Computed values

ωB97M-V/SMD//B3LYP-D4 gives the third first-order saddle point in the Br2-driven aqueous oxidation of the In-P bond of the InP cluster model In(OH)2(H2O)-PH2 (3 further explicit waters, etchant at 1 mol/L, multistep oxidation; at this point: In-P breaks) a In-P Wiberg bond order (bond to the leaving group) of 0.14, an intrinsic atomic orbital charge on the central In of 1.58 e and an intrinsic atomic orbital charge on the leaving P of 0.28 e.